Simulation summary

LaCu10Ag (Pmmm) by r²SCAN → L* value 81, CIELAB a* 3, b* coordinate in CIELAB colour space 6, C* 7
Mg5AgIn6 (Immm) by r²SCAN → L* value 93, CIELAB a* -2, b* coordinate in CIELAB colour space -1, C* 2
Ca2IrZn7 (P-4m2) by r²SCAN → L* value 86, CIELAB a* -1, b* coordinate in CIELAB colour space 7, C* 7
MnFe2 (Cmcm) by r²SCAN → L* value 78, CIELAB a* 0.00, b* coordinate in CIELAB colour space 1, C* 1
BaCuSnAs2 (C2/m) by r²SCAN+rVV10 → L* value 71, CIELAB a* -2, b* coordinate in CIELAB colour space 0.00, C* 2
ScZr2Ni4Ge4 (Immm) by r²SCAN → L* value 76, CIELAB a* 0.00, b* coordinate in CIELAB colour space -1, C* 1
AuAsTe (Ima2) by r²SCAN+rVV10 → L* value 76, CIELAB a* 2, b* coordinate in CIELAB colour space -5, C* 5
Sr4BiTe3 (Pm-3m) by r²SCAN+rVV10 → L* value 47, CIELAB a* 0.00, b* coordinate in CIELAB colour space -12, C* 12
Sr6Zn5In (Cmmm) by r²SCAN → L* value 83, CIELAB a* 0.00, b* coordinate in CIELAB colour space -1, C* 1
Sc2Mg2Rh (I4/mmm) by r²SCAN → L* value 79, CIELAB a* 3, b* coordinate in CIELAB colour space 4, C* 5
Sc2GaN (R-3m) by r²SCAN → L* value 74, CIELAB a* -5, b* coordinate in CIELAB colour space 6, C* 8
Sr2AgGaN (P21/m) by r²SCAN → L* value 68, CIELAB a* 7, b* coordinate in CIELAB colour space 8, C* 11